[PET-OMat-S (machine-learned potential)] AlCl3, 2D sheet, +1% in-plane biaxial strain (remark: without LO-TO splitting): highest zone-center phonon = 463 cm-1
[optB88-vdW] TiS2 in P-3m1, +3% biaxial strain in the (0001) plane (remark: without LO-TO splitting): highest zone-center phonon = 329 cm-1
[MACE-MPA-0 (machine-learned potential)] orthorhombic Ba3SrTi2O8 in Amm2 (remark: without LO-TO splitting): highest zone-center phonon = 704 cm-1
[LDA] TiSe2, 2D sheet, lattice parameters set to SnSe2 values (remark: without LO-TO splitting): highest zone-center phonon = 235 cm-1